formula & space group & case & functional & remark & result \\
\hline
Pca2_1 HfO$_2$ (011) slab in vacuum (8 cation layers) & - & polar axis c, with 1 × (O replaced by N on the positive face and O replaced by F on the negative face) per 37 Å² cell & r2SCAN+rVV10 & not checked against measurements & surface energy per unit area (mean of both faces, relative to the crystal and free HF and NH3 and H2O at 0 K) 2.13 J/m²; energy relative to the bulk monoclinic (P21/c) phase and free HF and NH3 and H2O at 0 K 662.8 meV per cation; polymorph energy of the bulk from which the slab was cut, measured from the monoclinic (P21/c) bulk 44.8 meV per cation; vacuum-level shift on going from the negatively to the positively polarised face -0.18 eV \\
gas-phase reaction YCl3 + NH3 → YCl2(NH2) + HCl & - & - & ωB97M(2)//PBE0-D3(BJ) & not checked against measurements & enthalpy change of the reaction at 298 K 109.4 kJ/mol \\
amorphous ternary oxide containing indium and gallium in a mole ratio of 1 to 2 & - & Ga atom (bonded to 4 O at 1.82 to 1.85 Å), defect-free, quenched sample 1 & r2SCAN with semicore states & such values missed their lab check; a learned potential made the glass & C_Q(⁷¹Ga) 21.8 MHz \\
cubic zinc sulfide & - & H at an interstitial site, in the lowest form on its migration path & PBEsol & not checked against measurements & charge-state -1 relaxation volume, Fermi level pinned to the valence band edge 2.4 Å³; relaxation volume (charge state -1, electron reservoir at the CBM) -6.3 Å³ \\
Mo (110), bare & - & reaction triazole → C2H3N3* (with its ring open; triazole = 1,2,4-triazole), 1.12 nm² cell & r2SCAN+rVV10 & not checked against measurements & E(adsorbed products) − E(separated reactants), with the surface annealed -4.49 eV \\
a free-standing (101) film of 5 cation layers cut from tetragonal (P42/nmc) ZrO2 & - & indexed on a 3.6 × 3.6 × 5.2 Å cell, with 1 × (3 O replaced by 2 N) on each face per 45 Å² cell & PBEsol on r2SCAN+rVV10 geometries & not checked against measurements; it may have no barrier to the lower form; only metastable & surface energy per unit area (mean of both faces, relative to the crystal and free NH3 and H2O at 0 K) 2.73 J/m²; formation energy relative to bulk monoclinic P21/c and gas-phase NH$_3$ and H$_2$O at 0 K 852.0 meV per cation; energy to replace 3 O of the bare film with 2 N, using NH$_3$ and producing H$_2$O (negative if favored) 4.353 eV; absolute vacuum-level difference between the two surfaces 0.33 eV \\
Ti-doped t-ZrO$_2$ (P42/nmc, 6.25% Ti on cation sites) & - & clamped to the polar phase's (111) plane at +3% biaxial strain, in its own lowest orientation, one quasi-random Zr30Ti2O64 cell & r2SCAN & not checked against measurements; the tetragonal cell is distorted, and is tetragonal only on average & shortest pseudocubic lattice parameter 5.112 Å; median of the three pseudocubic lattice parameters 5.132 Å; length of the longest pseudocubic cell edge 5.303 Å \\
shorted FeCAP made of (111)-oriented Pca21 HfO$_2$ and (0001)-oriented, nitrogen-terminated MoN electrodes & - & 6 cation planes thick, NiAs-type MoN strained to fit the film, abrupt single-domain model, polarization counted from cubic fluorite, at the interface that the polarization points away from & r2SCAN+rVV10 & not checked against measurements; the electrode is strained by up to 5.9%; an electrode reconstructed & distance between the film's outermost cation plane and the first electrode plane 2.48 Å; electrode rumpling (first atomic layer) 0.18 Å; Bader charge per unit area of the electrode half nearer the interface -1.80 e/nm²; mean Bader charge q$_{Bader}$ of the film's outermost O -1.04 e; maximum protrusion of film oxygen beyond the film's outermost cations 1.18 Å \\
the gas-phase dissociative ionization e⁻ + InMe2(OSiMe3) → InMe(OSiMe3)⁺ + CH3 + 2 e⁻ & - & - & ωB97M-V//ωB97X-D3(BJ) & not checked against measurements & E$_{th}$ (thermochemical, 0 K) 9.07 eV \\
adsorbate-free Ru(0001) against model SiOCH (methylated a-SiO$_2$, 2.8 Si-bound CH$_3$ and 1.4 OH per square nanometre) & - & initial uptake of dicarbonyl(cyclopentadienyl)(ethyl)ruthenium after the inhibitor aniline (100 Pa; a full layer wherever it stays), precursor at 10 Pa & transition-state theory on rev-vdW-DF2//r2SCAN+rVV10 (no better than guessing on published processes) & this method missed its lab check on sticking probabilities; first steps on ideal surfaces, not a film's selectivity; one patch of a glass that a learned potential made; the slab may have a lower form; this approach missed its lab check on selectivity; uptake on Ru(0001) may be too high; uptake on SiOCH is rough & log10 uptake rate on Ru(0001) minus log10 uptake rate on SiOCH at 150 °C 14.3; log10 uptake rate on Ru(0001) minus log10 uptake rate on SiOCH at 250 °C 11.8; log10 uptake rate on Ru(0001) minus log10 uptake rate on SiOCH at 350 °C 10.4 \\
rutile SnO2 & P42/mnm & Ni on Sn's site & r2SCAN with HSE06 band edges & less sure for a partly filled d or f shell; a charge may not be stable; the carriers may be the host's own; the host's gap may be too narrow; this method missed its lab check & E(+2/0) - E$_{VBM}$ 0.20 eV; E$_{CBM}$ - E(+2/0) 2.65 eV \\
amorphous-phase InGaZnO$_4$ & - & O atom (of those within 4 Å) whose 1s level changes most at an O vacancy holding one H (charge +1) & HSE06 ΔSCF on r2SCAN geometries & not checked against measurements; a learned potential made the glass; without the cell's charged background, about 0.2 eV higher per unit of positive charge; some sites aren't minima in HSE06; some sites include a lasting rearrangement of the glass & O 1s XPS binding energy shift from the oxygen average of the defect-free film, mean of the 3 sites coordinated to 2 In and 2 Zn -0.05 eV; O 1s XPS binding energy shift from the oxygen average of the defect-free film, mean of the 4 sites coordinated to 3 In and 1 Zn -0.04 eV; O 1s XPS binding energy shift from the oxygen average of the defect-free film, mean of the 5 sites coordinated to 1 In and 2 Ga 0.49 eV; avg. ΔBE(O 1s) (3 sites bonded to 1 In + 2 Ga + 1 Zn, vs. mean O BE of the defect-free film) 0.81 eV; avg. ΔBE(O 1s) (4 sites bonded to 1 In + 1 Ga + 1 Zn, vs. mean O BE of the defect-free film) 0.07 eV; avg. ΔBE(O 1s) (4 sites bonded to 1 In + 1 Ga + 2 Zn, vs. mean O BE of the defect-free film) 0.50 eV \\
gas-phase dissociative ionization e⁻ + Si(OMe)2(OEt) → Si(OMe)(OEt)⁺ + OCH3 + 2 e⁻ & - & - & ωB97M-V//ωB97X-D3(BJ) & not checked against measurements & E$_{th}$ (thermochemical, 0 K) 11.09 eV \\
gaseous Ag & - & name: silver atom & ωB97M-V//ωB97X-D3(BJ) & not checked against measurements & adiabatic ionization potential 7.26 eV \\
reaction Co(acac)3* → Co(CH3C(O)CHC(CH2)O)(acac)2* + H* on Si-terminated CoSi2(111) & - & acac: acetylacetonate & optB88-vdW//rev-vdW-DF2 & this method puts whole depositions too far uphill & energy change of the surface reaction, each species adsorbed on its own -0.91 eV \\
gaseous GaCl3(NH2Me) & - & - & PBE0-D3(BJ) & - & permanent electric dipole moment 6.34 D; energy of the highest occupied molecular orbital -8.58 eV; computed E$_{gap}$ (HOMO-LUMO) 7.55 eV; zero-point energy (ZPE) 189.5 kJ/mol; S°(298 K) 412 J/(mol K); ω of the strongest IR band (harmonic) 417 cm-1 \\
neutral Mn atom interacting with a neutral Kr atom in vacuum & - & lowest electronic state found, relative to the separate atoms & scalar-relativistic PBE0 & not checked against measurements & potential energy of interaction with the atoms 0.25 Å apart 9365.1 eV; potential energy of interaction with the atoms 0.3 Å apart 6166.7 eV; potential energy of interaction with the atoms 0.35 Å apart 4184.7 eV; potential energy of interaction with the atoms 0.4 Å apart 2851.8 eV; potential energy of interaction with the atoms 0.45 Å apart 2016.2 eV; potential energy of interaction with the atoms 0.5 Å apart 1476.2 eV \\
O vacancy with 2 neighboring O replaced by 2 N, near the a-Al$_2$O$_3$/a-InGaZnO$_4$ interface & - & 2.4 Å into the amorphous InGaZnO4 from interface 1 & HSE06 & one site in one model; a metastable level; a nearby site is lower; a lower state of another sort isn't counted; the defect moves or rebonds away from this site; includes a wider rearrangement of the stack; this method missed its lab check & (+1/0) charge transition level above the a-InGaZnO$_4$ VBM 1.05 eV \\
amorphous Si3N4 with 4.3 NH2 and 4.3 NH per nm² & - & reaction [C4H7O2]* + Ru(EtCp)2 → EtCp* + [C4H7O2]Ru(EtCp) (Ru(EtCp)2 = bis(ethylcyclopentadienyl)ruthenium) at a full inhibitor layer of butanoic acid (bound by nPrCOOH + NH2* → C4H7O2* + NH3; 4.3 per nm²), less one molecule per cell,, 1.16 nm² cell & r2SCAN+rVV10 & not checked against measurements; from a constrained structure, not a true saddle; its edge-sharing tetrahedra may be unusually reactive; one patch of a glass that a learned potential made; the slab has a lower form & saddle-point energy relative to the isolated reactants 4.58 eV; activation barrier from the adsorbed state 5.37 eV \\
Sn_In point defect in suspended monolayer InSe & - & - & HSE06 & such sites, shapes and spins missed their lab check & total spin magnetization for charge state -1 0.0 μB; Sn–Se bond length to the nearest neighbor (q = -1) 2.72 Å; Bader net charge on tin in charge state -1 0.72 e \\
gas-phase reaction AlMe2(NHMe) → AlHMe2 + HN=CH2 & - & - & CCSD(T)//PBE0-D3(BJ) & not checked against measurements & enthalpy change of the reaction at 298 K 200.0 kJ/mol \\
amorphous In-Ga-Zn oxide (In:Ga:Zn = 2:1:1) & - & Zn atom (neighbours O at 1.91, 1.91 and 1.98 Å; H at 1.74 Å; nearest metal Zn at 3.03 Å; 1.74 Å from the defect) at an O vacancy holding one H (charge +1; as H on metal; the missing O was bonded to 3 In and 1 Zn; nearest metals Zn at 1.9 Å, In at 2.1 Å, In at 2.5 Å, In at 2.6 Å and Zn at 3.5 Å) & r2SCAN & such values missed their lab check; a learned potential made the glass & nuclear quadrupole coupling constant C_Q of ⁶⁷Zn -18.0 MHz; quadrupole asymmetry parameter η 0.87 \\
hcp Ru(0001) capped with CrB-type HfAl(001) & - & listed from the bottom up, matched at 8:3 surface cells, strained by up to 2%, close-packed rows parallel & r2SCAN & an idealized interface & interface interlayer spacing, Ru below, HfAl above 2.20 Å; minimum Ru–Al distance across the lower Ru/upper HfAl interface 2.42 Å; minimum Ru–Hf distance across the lower Ru/upper HfAl interface 2.52 Å \\
hydroxylated α-cristobalite SiO$_2$(101) (single silanols, 4.9 OH/nm²) & - & band of the bend of CH bonded to two C and Hf (mixed with the C-C stretch of CH bonded to two C and Hf; the highest in wavenumber of 5 such; 2 modes per cell) at the reacting site before the step O-Hf(C5H5)(NMe2)2* → O-HfH(C5H5)(NMe2)* + MeN=CH2 (earlier: HfCp(NMe2)3 binds at O-H and loses NMe2 as HNMe2), 1.6 nm² cell & r2SCAN+rVV10 & not checked against measurements & out-of-plane IR intensity per cell 2.7 km/mol \\